Computed values

Calculations on HgMg3S4Se2Zn2 [Cm, no. 8] with r2SCAN+D4 (remark: doubtful: it includes the strain energy of another functional's geometry) yield an energy relative to the composition-weighted average of HgZn5S4Se2 and HgMg5S4Se2 in their Cm forms of 12.87 meV atom⁻¹.